DFT results

r2SCAN+rVV10 run on bare Pt(111) slab, surface Pt atom (bonded to 9 Pt, and to Ga of the adsorbate; 0.1 Å above the adsorbate-free surface's top heavy atom; one of 3 alike) beside reacted GaMe3 (split into CH3Ga (on Pt) and 2 × CH3 (on Pt)), adsorbate coverage of 0.94 per nm² (remark: other products may be lower) finished: length of the shortest platinum–platinum bond = 2.74 angstrom, length of the longest platinum–platinum bond = 2.85 angstrom, surface–adsorbate Pt–Ga bond length = 2.47 angstrom